Compound	Symmetry	System	Functional	Remark	Result
amorphous mixed oxide of indium, gallium and zinc in the atomic proportions 1:3:6	-	O atom (bonded to 1 Ga and 3 Zn; 3.66 Å from the defect) at an O vacancy (charge +2; the missing O was bonded to 1 Ga and 3 Zn; nearest metals Zn at 2.2 Å, Ga at 2.3 Å, Zn at 2.5 Å, Zn at 2.6 Å and Ga at 3.1 Å)	r²SCAN	such values missed their lab check; a learned potential made the glass; includes a lasting rearrangement of the glass; the sign means little, as η is near 1	C_Q (e²qQ/h) of ¹⁷O -2.66 MHz; quadrupolar asymmetry parameter ηQ 0.98
ScAl intermetallic	Pm-3m	free-standing [111] NW (diameter 1 nm), 24-atom Al12Sc12 repeat unit	PBEsol on rescaled r2SCAN geometries	not checked against measurements; partly reconstructed from the ideal cut	energy ΔE above the bulk crystalline phase (T = 0 K) 0.741 eV per atom; energy relative to bulk, normalised to the nominal surface area (T = 0 K) 1.57 J/m2
strontium-doped ZrO2, monoclinic P21/c polymorph, 6.25% cation-site substitution, 3.12% of O sites vacant as compensation	-	lattice-matched to the polar phase's (001) plane under +2% biaxial strain, own minimum-energy orientation, cation disorder from a single Zr30Sr2O62 SQS	r²SCAN	not checked against measurements; the monoclinic phase is strongly distorted	energy difference from the polar Pca2_1 film, E − E_film(Pca2_1) -42.5 meV per formula unit
amorphous SiO2 bearing 2.1 trimethylsiloxy (OSiMe3) groups and 2.1 OH per nm²	-	surface C atom (bonded to 3 H, and to C of the adsorbate; 0.1 Å above the adsorbate-free surface's top heavy atom) beside reacted CF3COOH (turned into C3H4F3O2 (with CH3 from the slab, on Si)), θ = 0.69 nm⁻²	r2SCAN ΔSCF on r2SCAN+rVV10 geometries	its lab check passed, but had no case like this; one small patch, and a learned potential made the glass; the surface is metastable, as it has a lower form; other products may be lower	C 1s BE (vs. E_vac of the adsorbate-free surface, one-point calibration to experiment) 289.93 eV
wurtzite AlN	P63mc	interstitial N next to interstitial N, charge +1, spin 1/2, about C1 symmetry, nucleus: Al with 4 N at 1.85 to 1.88 Å, 2.91 Å from the atom with the most spin	DD-PBE0 on HSE06 geometries	the isotropic part lacks core polarization	a_iso(²⁷Al) 17.2 MHz; ²⁷Al anisotropic hyperfine constant b (A∥ = a + 2b) 2.17 MHz
titanium silicide TiSi2	Cmcm	nitrogen trapped by the titanium vacancy, N adjacent to 3 Si and 1 Ti, including the cost of creating the Ti vacancy, relative to gas-phase N2 and pure titanium	r2SCAN+rVV10 on rescaled r2SCAN geometries	not checked against measurements	solution energy without ZPE correction 2.94 eV; solution energy including r2SCAN zero-point energy 2.98 eV
lone Al adatom on an octahedrally coordinated (1T) SnS2 monolayer	-	-	r2SCAN+rVV10	this method missed its lab check on barriers; a lower route may have been missed; may depend on the cell and k-mesh	lowest hopping diffusion barrier 1.535 eV
amorphous mixed oxide of indium, gallium and zinc in the atomic proportions 1:1:2	-	Zn atom (bonded to 5 O; 3.91 Å from the defect) at an O vacancy (charge 0; the missing O was bonded to 2 Ga and 1 Zn; nearest metals Zn at 1.5 Å, Ga at 1.8 Å, Ga at 2.1 Å, Zn at 3.1 Å and Zn at 3.3 Å)	r²SCAN	such values missed their lab check; a learned potential made the glass; includes a lasting rearrangement of the glass; the sign means little, as η is near 1	C_Q(⁶⁷Zn) 28.2 MHz; quadrupolar asymmetry parameter ηQ 0.95
dissociation step *RuH2(PF3)4 → *RuH2(PF3)3 + *PF3 on the (110) facet of RuAl terminated by both Al and Ru	-	-	harmonic transition-state theory on RPBE//rev-vdW-DF2	a pose with a barely broken bond is lower; only an estimate, as no saddle converged; the reactant is unbound in this method, so this means little	log10 of the forward rate constant in s⁻¹ at 200 °C 6.8; log10 of the forward rate constant in s⁻¹ at 300 °C 7.8; log10 of the forward rate constant in s⁻¹ at 400 °C 8.5
amorphous In2O3	-	In atom (bonded to 5 O; 3.65 Å from the defect) at an O vacancy with one H 2.1 Å away (charge -1; as H on metal; the missing O was bonded to 3 In; the metals nearest to the vacant site are In at 1.6 Å, In at 1.8 Å, In at 2.1 Å, In at 3.6 Å and In at 3.8 Å)	r²SCAN	such values missed their lab check, which had only other elements; a learned potential made the glass; it may ionize in a larger cell; metals trap two of the electrons, and in HSE06 such forms are almost never as stable as charge +1	nuclear quadrupole interaction constant C_Q(¹¹⁵In) 226 MHz; quadrupolar asymmetry parameter ηQ 0.50
beta-Si3N4 (0001) (clean surface)	-	Ti atom (bonded to 4 N, and to N of the surface) of intact adsorbed Ti(NMe2)4, θ = 0.67 nm⁻²	r2SCAN on r2SCAN+rVV10 geometries	the surface is metastable, as it has a lower form; at best metastable, as a reacted form is lower	atoms-in-molecules (AIM) charge on Ti in the ground state 2.01 e
an O vacancy near the interface of SiO2 on 4H-SiC(1-100)	-	2.0 Å into the amorphous SiO2 from interface 1, at a site bonded to 2 Si	r²SCAN	one site in one model; shallow levels aren't counted; a nearby site is lower; a lower state of another sort isn't counted	lowest-energy charge state throughout the 4H-SiC gap 0.00 e
H2S-covered zinc-blende ZnS(110) (one molecule per topmost Zn, degree of dissociation into SH and H equal to 1/3)	-	band of the Si-S stretch of SH bonded to Si and Zn (one mode per cell) at the reacting site after the step S-H* + SiMe3(NMe2) → S-SiMe3* + HNMe2, 1.2 nm² supercell	rev-vdW-DF2	not checked against measurements; the product may have lower forms	surface-normal component of the infrared intensity per cell 14 km/mol
HF2⁻ attack on a WO2(OH)-OWO2OH cluster representing WO3 with W–O bond rupture in aqueous medium	-	+3 explicit H₂O, c(etchant) = 1 mol/L, metal first coordinates the entering group, alternative to the most favorable path found	ωB97M-V/SMD//B3LYP-D4	this method missed its lab check; the metal has fewer neighbors than in many solids, so may react far more easily than its film; the metal may hold too few waters; ωB97M-V's barriers on metals are below measured ones; forms with a further bridge, which can be much lower, were left out	free energy of activation ΔG_act (25 °C, max. rise from reactants or any prior minimum) 54.1 kJ/mol
a free-standing (-111) film of 6 cation layers cut from monoclinic (P21/c) Hf0.5Zr0.5O2	-	Hf and Zr in alternate planes, bare, doped with 1 Ca for Hf and 1 O vacancy per 44 Å² cell, dopants in the outermost cation layer	r2SCAN+rVV10	this method missed its lab check	energy change on moving Ca from the film's middle to the site, negative if favorable -2.195 eV per Ca
alpha-Al2O3	R-3c	(Ca_Al + C_O) complex, charge 0, spin 1/2, about C1 symmetry, nucleus: Al with 5 O at 1.77 to 2.20 Å and 1 C at 1.94 Å, 1.94 Å from the atom with the most spin	r2SCAN on HSE06 geometries	this charge is never the stable one	e²qQ/h of ²⁷Al -8.65 MHz; N↑ − N↓ in the atom's Voronoi cell 0.042 electrons
decomposition of H2O* to OH* + H* over Ir(111) in the presence of coadsorbed cyclopentadienyl (Cp) at 1.9 nm⁻²	-	1.61 nm² surface supercell	harmonic transition-state theory on rev-vdW-DF2	this method missed its lab check on clean surfaces' barriers; the layer rearranges into a lower form than its reference; the layer has a lower arrangement that the search missed; counts from the reactant's rearranged layer; the top may be too high, as its layer is in a higher form than the reactant's	log10 of the forward rate constant in s⁻¹ at 200 °C 5.6; log10 of the forward rate constant in s⁻¹ at 300 °C 6.7; log10 of the forward rate constant in s⁻¹ at 400 °C 7.4
anation of aqueous [Pt(H2O)4]²⁺ by I⁻ yielding [PtI(H2O)3]⁺ + H2O	-	-	DLPNO-CCSD(T)/CBS//B3LYP-D4 plus ωB97M-V/SMD solvation with no outer waters	the same calculation in ωB97M-V/SMD missed its lab check; the method's mean absolute error on like measurements is 9.5 log units	log10 of the complex formation constant at 25 °C 17.3
BSG dielectric containing four boron atoms per 15 silicon atoms (represented by Si30B8O72)	-	one N2 molecule, at one cell's bottleneck, in a ring of 7 Si, 3 B and 10 O atoms, centred 2.42 Å from the nearest atom of the undisturbed glass, closest contact N to B 2.66 Å	r2SCAN+rVV10	not checked against measurements; the glass is a bond-switching model	activation energy of permeability (peak of the lowest-barrier path across the glass, gas-phase reference) 0.32 eV; percolation barrier for diffusion through the glass, measured from the deepest site 0.64 eV; zero-point contribution to the permeation barrier 0.04 eV
substitutional I at the Ni site 3.3 Å below the Ni/Si-terminated NiSi(010) surface	-	lattice constants ordered b < a < c	rev-vdW-DF2	this method missed its lab check on pure metals; metastable, as a structure with a displaced host atom lies over 1 eV lower; reference state: metastable, as a structure with a displaced host atom lies lower	segregation energy relative to the equivalent site 5.0 Å below the surface (negative if this site is favored) -0.32 eV
gaseous Al(NEtMe2)	-	name: (ethyldimethylamine)aluminium	G0W0@ωB97X-D3(BJ)//ωB97X-D3(BJ)	not checked against measurements	binding energy of occupied level 19, counted from the highest, with levels of like energy grouped 24.9 eV; binding energy of occupied level 20, counted from the highest, with levels of like energy grouped 29.5 eV
clean Si-Co-Si trilayer-terminated CoSi2(111)	-	C atom (bonded to 3 H and N; C-N 1.49 Å; one of 8 alike) of intact adsorbed Ta(NMe2)5, θ = 0.91 nm⁻²	r2SCAN ΔSCF on r2SCAN+rVV10 geometries	not checked against measurements; at best metastable, as a reacted form is lower	C 1s binding energy plus the adsorbate-free surface's work function, minus the 1s binding energy of C bonded to 3 H and N in gas-phase Ta(NMe2)5 -0.15 eV
amorphous Si2N2O with 1.7 × 10¹⁴ NH2/cm², 3.4 × 10¹⁴ OH/cm² and 3.4 × 10¹⁴ NH/cm²	-	etch step (*N)(*O)2SiF + HF(g) + H2O(g) → (*N)(*O)SiF2 + *OH + H2O(g) (HF breaking the Si-O back bond, with H2O as the proton's relay), Si bound before reaction to one F (1.59 Å), two O (1.62 and 1.62 Å) and one N (1.70 Å), of which the 1.62 Å bond breaks, 1.18 nm² in-plane cell	transition-state theory on rev-vdW-DF2//r2SCAN+rVV10	r2SCAN+rVV10 missed its lab check on barriers; a higher saddle may lie on the way; a lower path may exist; its edge-sharing tetrahedra may be unusually reactive; one patch of a glass that a learned potential made; one site of one small amorphous model; the surface is metastable, as it has a lower form	log₁₀[k(25 °C)/s⁻¹] for reaction from the adsorbed complex -22.4; log₁₀[k(250 °C)/s⁻¹] for reaction from the adsorbed complex -7.8; log₁₀[k(600 °C)/s⁻¹] for reaction from the adsorbed complex -0.1
amorphous gallium-zinc oxide (1:5 Ga:Zn)	-	O atom (bonded to 3 Zn at 1.91 to 1.95 Å), melt-quench model no. 7, without defects	LAK on r2SCAN geometries	such values missed their lab check; a learned potential made the glass	C_Q (e²qQ/h) of ¹⁷O 2.29 MHz
wurtzite ZnO	P63mc	N on O's site next to Na on Zn's site, charge +4, C1 symmetry, local vibrational mode: the 3rd highest of 5 found about its light atoms	r²SCAN	further local modes may be missing	modal KE fraction (O neighbour, 1.27 Å from defect N) 0.43; modal KE fraction (O neighbour, 1.25 Å from defect N) 0.41; kinetic energy distribution (KED) fraction for the N atom in the defect 0.16
clean GaAs(110)	-	C atom (in CH3O; bonded to 3 H and O) of the adsorbed product of the step MeOH → OMe* + H* (MeOH dissociates at a bond to H), θ = 0.74 nm⁻²	HSE06 ΔSCF on r2SCAN+rVV10 geometries	its lab check passed, but had no case like this; the product may have lower forms	C 1s BE (vs. E_vac of the adsorbate-free surface, one-point calibration to experiment) 290.40 eV
an O vacancy with added Se near the interface of amorphous Al2O3 on amorphous InGaZnO4	-	0.2 Å into the amorphous InGaZnO4 from interface 1	HSE06	one site in one model; a lower structure may be missing; not checked against measurements	energy gain on capture of a free Se atom (positive if bound), Fermi level at the a-InGaZnO4 conduction band minimum 1.92 eV
shorted metal-ferroelectric-metal structure of Pca2_1 Hf0.5Zr0.5O2(001) with Ta-terminated TaN(111) as top and bottom electrodes	-	8 cation planes thick, ordered alloy, rock-salt TaN strained to fit the film, abrupt single-domain model, polarization counted from cubic fluorite, with 1/2 O removed and 1/2 F added for each outermost cation at its top interface, polarized toward the top interface	r2SCAN+rVV10	not checked against measurements	average out-of-plane polar cation–anion displacement in the bulk 0.29 Å
amorphous indium-gallium oxide (3:1 In:Ga)	-	O atom (bonded to 2 In and 1 Ga at 1.90 to 2.18 Å), melt-quench model no. 7, without defects	LAK on r2SCAN geometries	such values missed their lab check; a learned potential made the glass	C_Q (e²qQ/h) of ¹⁷O 4.20 MHz
reaction Ni(CH2CHCH2)(Cp)* → Ni(CH2CCH2)(Cp)* + H* on Ni-terminated δ-Ni2Si(100) (axes b < a < c) precovered with 1.9 CH2CHCH2 per nm²	-	1.05 nm² surface supercell	rev-vdW-DF2	the layer rearranges into a higher form than its reference, and a lower one may exist; close to its periodic image, so may depend on the cell's size; DFT didn't follow the whole path	r(C···H) of the scissile bond in the transition structure 1.80 Å; modulus of the imaginary harmonic frequency of the transition structure on a rigid slab 520 1/cm; total net Bader charge of the adsorbed species in the TS geometry -0.72 e; ZPE difference between transition state and initial state -0.20 eV
polar orthorhombic Hf0.5Zr0.5O2 (space group 29) with cation-site Ca at 6.25% and compensating O vacancies on 3.12% of the O sublattice	-	lattice-matched to the polar phase's (111) plane under -2% biaxial strain, own minimum-energy orientation, cation disorder from a single Hf15Zr15Ca2O62 SQS	PBEsol	not checked against measurements	shortest edge length of the pseudo-cubic unit cell 5.008 Å; bpc (apc ≤ bpc ≤ cpc) 5.073 Å; largest of the three pseudocubic cell lengths 5.203 Å
amorphous indium-zinc oxide (1:1 In:Zn)	-	In atom (bonded to 5 O; to 6 O without the defect; 2.35 Å from the defect) at an O vacancy with one H 3.6 Å away (charge -1; as H on metal; the missing O was bonded to 1 In and 3 Zn; the metals nearest to the vacant site are In at 2.0 Å, Zn at 2.1 Å, In at 2.4 Å, In at 2.6 Å and Zn at 3.1 Å)	r²SCAN	not checked against measurements; a learned potential made the glass; it may ionize in a larger cell; metals trap two of the electrons, and in HSE06 such forms are almost never as stable as charge +1; without the cell's charged background, about 0.2 eV higher per unit of positive charge; with the core hole its sign may differ	In 1s binding energy shift in the initial-state approximation, relative to the In mean in the pristine film -0.02 eV; ΔEB(In 1s, initial state) with respect to the same site in the defect-free cell 0.35 eV